OH-terminated amorphous SiO<sub>2</sub> (4.1 OH nm⁻²), HfCl4 adsorbed on a full inhibitor layer of 1,2,4-triazole (bound by triazole + OH* → C2H2N3* + H2O; 3.4 per nm²), less one molecule per cell,, cell footprint 1.45 nm², gas pressure set to 10 Pa / transition-state theory on ωB97M-V//r²SCAN+rVV10 (remark: not checked against measurements; one patch of a glass that a learned potential made; the slab has a lower form; with estimated vibrations) / log10 θ<sub>eq</sub> of the intact molecule at 250 °C, neglecting reactions 0.0
amorphous Si3N4 with 4.3 NH2 and 4.3 NH per nm², bis(2,4-dimethylpentadienyl)ruthenium adsorbed on a full inhibitor layer of acetic acid (bound by AcOH + NH2* → C2H3O2* + NH3; 4.3 per nm²), 1.16 nm² cell, gas at 10 Pa / transition-state theory on r²SCAN+rVV10 (remark: not checked against measurements; one patch of a glass that a learned potential made; the slab has a lower form; with estimated vibrations) / log10 θ<sub>eq</sub> of the intact molecule at 250 °C, neglecting reactions -8.1
clean (110) facet of W, HfCl4 adsorbed on a full inhibitor layer of acetylacetone (enol) (bound by Hacac → C5H7O2* + ½ H2; 2.7 per nm²), less one molecule per cell,, cell footprint 1.48 nm², gas pressure set to 10 Pa / transition-state theory on optB88-vdW//r²SCAN+rVV10 (remark: not checked against measurements; with estimated vibrations) / log10 θ<sub>eq</sub> of the intact molecule at 250 °C, neglecting reactions 0.0
amorphous Al2O3 with 7.2 OH per nm², Mo(CO)6 adsorbed on a full inhibitor layer of methanethiol (bound by MeSH + OH* → CH3S* + H2O; 4.5 per nm²), less one molecule per cell,, 1.11 nm² cell, gas at 10 Pa / transition-state theory on rev-vdW-DF2//r²SCAN+rVV10 (remark: not checked against measurements; one patch of a glass that a learned potential made; the slab has a lower form; with estimated vibrations) / log10 θ<sub>eq</sub> of the intact molecule at 250 °C, neglecting reactions -8.1
Ru(0001)-(2×2)-O (0.25 ML, hcp sites), MoF6 adsorbed, cell footprint 1.01 nm², gas pressure set to 10 Pa / transition-state theory on r²SCAN+rVV10 (remark: not checked against measurements) / log10 θ<sub>eq</sub> of the intact molecule at 250 °C, neglecting reactions -1.1
OH-terminated amorphous HfO<sub>2</sub> (6.7 OH nm⁻²), pentanenitrile adsorbed, cell footprint 1.19 nm², gas pressure set to 10 Pa / transition-state theory on rev-vdW-DF2//r²SCAN+rVV10 (remark: not checked against measurements; one patch of a glass that a learned potential made) / log10 θ<sub>eq</sub> of the intact molecule at 250 °C, neglecting reactions -5.1